DFT results

Formula & Space group & System & Functional & Result \\
\hline
h-BN & P63/mmc & N_B-O_N complex, at the measured lattice, charge +1, Cs symmetry, atom: the defect's N, with 2 N as neighbours & r2SCAN & Einstein frequency along the stiffest axis (all other atoms fixed) 977 cm-1; ν̃_E (intermediate-stiffness axis, all other atoms fixed) 899 cm-1; lowest vibrational wavenumber from the single-atom partial Hessian (all other atoms frozen) 528 cm-1 \\
ferroelectric orthorhombic HfO2 & - & Si_Hf-V_O complex, charge 0, at a 3-fold site of O, C1 symmetry, atom: the defect's Si, with 3 O as neighbours & PBEsol at r2SCAN's lattice & Einstein frequency along the stiffest axis (all other atoms fixed) 424 cm-1 \\